{"compound": "a shorted capacitor of polar (Pca21) Hf0.5Zr0.5O2 (111) between Ru(0001) electrodes", "system": "6 cation planes thick, ordered alloy, at +2% biaxial strain, hcp Ru strained to fit the film, abrupt single-domain model, polarization counted from cubic fluorite", "method": "r2SCAN+rVV10", "remark": "not checked against measurements", "min. principal electrode strain for lattice matching to the film (tensile > 0) [%]": 1.9, "upper principal value of the electrode's lattice-mismatch strain when fitted to the film (positive if stretched) [%]": 4.6}
{"compound": "wurtzite Ga0.67Sc0.33N(0001) film sandwiched between Nb-terminated NbN(111) electrodes under short-circuit conditions", "system": "8 cation planes thick, ordered alloy with zigzag chains of the rarer cation, rock-salt NbN strained to fit the film, abrupt single-domain model", "method": "r2SCAN+rVV10", "remark": "not checked against measurements", "min. principal electrode strain for lattice matching to the film (tensile > 0) [%]": 6.2, "upper principal value of the electrode's lattice-mismatch strain when fitted to the film (positive if stretched) [%]": 6.2}
{"compound": "wurtzite-phase AlN(0001) layer between two aluminum (001) contacts held at the same potential", "system": "8 cation planes thick, fcc Al strained to fit the film, abrupt single-domain model", "method": "r2SCAN+rVV10", "remark": "not checked against measurements", "min. principal electrode strain for lattice matching to the film (tensile > 0) [%]": -4.7, "upper principal value of the electrode's lattice-mismatch strain when fitted to the film (positive if stretched) [%]": -3.7}
{"compound": "a shorted capacitor of tetragonal (P4mm) BaTiO3 (001) between Rh(001) electrodes", "system": "16 cation planes thick, ending in TiO2 below and BaO above, fcc Rh strained to fit the film, abrupt single-domain model", "method": "r2SCAN+rVV10", "remark": "not checked against measurements", "min. principal electrode strain for lattice matching to the film (tensile > 0) [%]": 4.5, "upper principal value of the electrode's lattice-mismatch strain when fitted to the film (positive if stretched) [%]": 4.5}
{"compound": "ferroelectric o-phase (Pca21) Hf0.5Zr0.5O2 (111) layer between two grounded W-terminated WN (0001) contacts", "system": "6 cation planes thick, ordered alloy, NiAs-type WN strained to fit the film, abrupt single-domain model, polarization counted from cubic fluorite", "method": "r2SCAN+rVV10", "remark": "not checked against measurements", "min. principal electrode strain for lattice matching to the film (tensile > 0) [%]": -4.6, "upper principal value of the electrode's lattice-mismatch strain when fitted to the film (positive if stretched) [%]": -2.0}
{"compound": "a shorted capacitor of tetragonal (P4mm) PbTiO3 (001) between Pt(001) electrodes", "system": "21 cation planes thick, ending in TiO2, fcc Pt strained to fit the film, abrupt single-domain model", "method": "r2SCAN+rVV10", "remark": "not checked against measurements", "min. principal electrode strain for lattice matching to the film (tensile > 0) [%]": -1.4, "upper principal value of the electrode's lattice-mismatch strain when fitted to the film (positive if stretched) [%]": -1.4}
{"compound": "shorted capacitor of (0001)-oriented wurtzite-type AlN with (001)-oriented, IrO2-terminated SrIrO3 electrodes", "system": "8 cation planes thick, cubic perovskite SrIrO3 strained to fit the film, single domain", "method": "r2SCAN+rVV10", "remark": "not checked against measurements", "min. principal electrode strain for lattice matching to the film (tensile > 0) [%]": -4.1, "upper principal value of the electrode's lattice-mismatch strain when fitted to the film (positive if stretched) [%]": -0.3}
{"compound": "ferroelectric o-phase (Pca21) HfO2 (001) layer between two grounded V-terminated VN (111) contacts", "system": "8 cation planes thick, rock-salt VN strained to fit the film, abrupt single-domain model, polarization counted from cubic fluorite", "method": "r2SCAN+rVV10", "remark": "not checked against measurements", "min. principal electrode strain for lattice matching to the film (tensile > 0) [%]": 3.8, "upper principal value of the electrode's lattice-mismatch strain when fitted to the film (positive if stretched) [%]": 4.1}
{"compound": "wurtzite Al0.67Sc0.33N(0001) film sandwiched between Ti-terminated TiN(111) electrodes under short-circuit conditions", "system": "12 cation planes thick, ordered alloy with zigzag chains of the rarer cation, rock-salt TiN strained to fit the film, abrupt single-domain model", "method": "r2SCAN+rVV10", "remark": "not checked against measurements", "min. principal electrode strain for lattice matching to the film (tensile > 0) [%]": -5.6, "upper principal value of the electrode's lattice-mismatch strain when fitted to the film (positive if stretched) [%]": -5.1}
{"compound": "wurtzite-phase Al0.67Sc0.33N(0001) layer between two platinum (111) contacts held at the same potential", "system": "16 cation planes thick, ordered alloy with zigzag chains of the rarer cation, fcc Pt strained to fit the film, abrupt single-domain model", "method": "r2SCAN+rVV10", "remark": "not checked against measurements", "min. principal electrode strain for lattice matching to the film (tensile > 0) [%]": 1.3, "upper principal value of the electrode's lattice-mismatch strain when fitted to the film (positive if stretched) [%]": 1.8}
{"compound": "wurtzite AlN(0001) film sandwiched between Co-terminated CoAl(001) electrodes under short-circuit conditions", "system": "8 cation planes thick, CsCl-type CoAl strained to fit the film, abrupt single-domain model", "method": "r2SCAN+rVV10", "remark": "not checked against measurements", "min. principal electrode strain for lattice matching to the film (tensile > 0) [%]": -4.7, "upper principal value of the electrode's lattice-mismatch strain when fitted to the film (positive if stretched) [%]": -3.7}
{"compound": "a shorted capacitor of tetragonal (P4mm) PbTiO3 (001) between Ir-ended IrAl(001) electrodes", "system": "17 cation planes thick, ending in TiO2, CsCl-type IrAl strained to fit the film, abrupt single-domain model", "method": "r2SCAN+rVV10", "remark": "not checked against measurements", "min. principal electrode strain for lattice matching to the film (tensile > 0) [%]": -8.3, "upper principal value of the electrode's lattice-mismatch strain when fitted to the film (positive if stretched) [%]": -8.3}
{"compound": "FE BaTiO3 (tetragonal, P4mm, (001) orientation) contacted on both sides by TiN(001) electrodes shorted together", "system": "17 cation planes thick, ending in TiO2, rock-salt TiN strained to fit the film, abrupt single-domain model", "method": "r2SCAN+rVV10", "remark": "not checked against measurements", "min. principal electrode strain for lattice matching to the film (tensile > 0) [%]": -6.1, "upper principal value of the electrode's lattice-mismatch strain when fitted to the film (positive if stretched) [%]": -6.1}
{"compound": "polar orthorhombic ZrO2(111) thin film (space group Pca2_1) with iridium (111) top and bottom electrodes shorted together", "system": "6 cation planes thick, fcc Ir strained to fit the film, abrupt single-domain model, polarization counted from cubic fluorite", "method": "r2SCAN+rVV10", "remark": "not checked against measurements", "min. principal electrode strain for lattice matching to the film (tensile > 0) [%]": -0.4, "upper principal value of the electrode's lattice-mismatch strain when fitted to the film (positive if stretched) [%]": 2.3}
{"compound": "a shorted capacitor of tetragonal (P4mm) PbZr0.5Ti0.5O3 (001) between Ag(001) electrodes", "system": "17 cation planes thick, ending in (Zr,Ti)O2, ordered alloy, fcc Ag strained to fit the film, abrupt single-domain model", "method": "r2SCAN+rVV10", "remark": "not checked against measurements", "min. principal electrode strain for lattice matching to the film (tensile > 0) [%]": -2.4, "upper principal value of the electrode's lattice-mismatch strain when fitted to the film (positive if stretched) [%]": -2.4}
{"compound": "short-circuited TiN(110)/Hf0.5Zr0.5O2(001)/TiN(110) capacitor with a ferroelectric Pca2_1 film", "system": "8 cation planes thick, ordered alloy, rock-salt TiN strained to fit the film, abrupt single-domain model, polarization counted from cubic fluorite", "method": "r2SCAN+rVV10", "remark": "not checked against measurements", "min. principal electrode strain for lattice matching to the film (tensile > 0) [%]": 1.4, "upper principal value of the electrode's lattice-mismatch strain when fitted to the film (positive if stretched) [%]": 3.3}
{"compound": "wurtzite AlN(0001) film sandwiched between Hf-terminated HfN(111) electrodes under short-circuit conditions", "system": "8 cation planes thick, rock-salt HfN strained to fit the film, abrupt single-domain model", "method": "r2SCAN+rVV10", "remark": "not checked against measurements", "min. principal electrode strain for lattice matching to the film (tensile > 0) [%]": -2.8, "upper principal value of the electrode's lattice-mismatch strain when fitted to the film (positive if stretched) [%]": -2.8}
{"compound": "wurtzite-phase Al0.67Sc0.33N(0001) layer between two niobium (110) contacts held at the same potential", "system": "8 cation planes thick, ordered alloy with zigzag chains of the rarer cation, bcc Nb strained to fit the film, abrupt single-domain model", "method": "r2SCAN+rVV10", "remark": "not checked against measurements", "min. principal electrode strain for lattice matching to the film (tensile > 0) [%]": 2.7, "upper principal value of the electrode's lattice-mismatch strain when fitted to the film (positive if stretched) [%]": 5.1}
{"compound": "a shorted capacitor of tetragonal (P4mm) BaTiO3 (001) between Au(001) electrodes", "system": "17 cation planes thick, ending in TiO2, fcc Au strained to fit the film, abrupt single-domain model", "method": "r2SCAN+rVV10", "remark": "not checked against measurements", "min. principal electrode strain for lattice matching to the film (tensile > 0) [%]": -3.6, "upper principal value of the electrode's lattice-mismatch strain when fitted to the film (positive if stretched) [%]": -3.6}
{"compound": "wurtzite-phase Al0.67Sc0.33N(0001) layer between two molybdenum (110) contacts held at the same potential", "system": "10 cation planes thick, ordered alloy with zigzag chains of the rarer cation, bcc Mo strained to fit the film, abrupt single-domain model", "method": "r2SCAN+rVV10", "remark": "not checked against measurements", "min. principal electrode strain for lattice matching to the film (tensile > 0) [%]": -4.3, "upper principal value of the electrode's lattice-mismatch strain when fitted to the film (positive if stretched) [%]": 3.6}
{"compound": "ferroelectric o-phase (Pca21) Hf0.5Zr0.5O2 (001) layer between two grounded Ta-terminated TaN (111) contacts", "system": "4 cation planes thick, ordered alloy, rock-salt TaN strained to fit the film, abrupt single-domain model, polarization counted from cubic fluorite", "method": "r2SCAN+rVV10", "remark": "not checked against measurements", "min. principal electrode strain for lattice matching to the film (tensile > 0) [%]": -2.6, "upper principal value of the electrode's lattice-mismatch strain when fitted to the film (positive if stretched) [%]": -2.4}
{"compound": "polar orthorhombic Hf0.5Zr0.5O2(001) thin film (space group Pca2_1) with iridium (001) top and bottom electrodes shorted together", "system": "8 cation planes thick, ordered alloy, fcc Ir strained to fit the film, abrupt single-domain model, polarization counted from cubic fluorite", "method": "r2SCAN+rVV10", "remark": "not checked against measurements", "min. principal electrode strain for lattice matching to the film (tensile > 0) [%]": -7.4, "upper principal value of the electrode's lattice-mismatch strain when fitted to the film (positive if stretched) [%]": -3.6}
{"compound": "capacitor stack at 0 V (film: wurtzite AlN (0001), both electrodes: Co (0001))", "system": "8 cation planes thick, hcp Co strained to fit the film, abrupt single-domain model", "method": "r2SCAN+rVV10", "remark": "not checked against measurements", "min. principal electrode strain for lattice matching to the film (tensile > 0) [%]": -4.0, "upper principal value of the electrode's lattice-mismatch strain when fitted to the film (positive if stretched) [%]": -4.0}
{"compound": "wurtzite AlN(0001) slab between two MoSi2(110) contacts held at equal potential", "system": "8 cation planes thick, tetragonal MoSi2 strained to fit the film, abrupt single-domain model", "method": "r2SCAN+rVV10", "remark": "not checked against measurements", "min. principal electrode strain for lattice matching to the film (tensile > 0) [%]": 2.8, "upper principal value of the electrode's lattice-mismatch strain when fitted to the film (positive if stretched) [%]": 3.1}